Q: What does DFT-r2SCAN give for Ho$_{2}$Ni$_{2}$Pb (Cmmm)?
A: The electrons per atom (filled shells, Ho 5d) is 2.2, the band centre from the Fermi level (filled shells, Ho 5d) is -2.42 eV, the electrons per atom (filled shells, Ni 3d) is 8.9, the band centre from the Fermi level (filled shells, Ni 3d) is -1.95 eV, the electrons per atom (filled shells, Pb 6s) is 1.5 and the band centre from the Fermi level (filled shells, Pb 6s) is -9.07 eV.

Task: estimate the r2SCAN+rVV10 result for HgNp$_{2}$Br$_{6}$ (P$\bar{3}$1m).
Answer: energy of formation -1.56 eV/atom

Task: estimate the DFT-r2SCAN result for Zr$_{3}$RhCu$_{2}$Al$_{3}$ (P$\bar{6}$2m).
Answer: elastic constant (C11) 221 GPa, elastic constant (C12) 84.5 GPa, elastic constant (C13) 117 GPa, elastic constant (C33) 179 GPa and elastic constant (C44) 99.9 GPa

Task: estimate the r2SCAN+rVV10 result for La$_{4}$SbSe$_{2}$S (Imma).
Answer: states at Fermi level with spin-orbit coupling 0.52 per eV per atom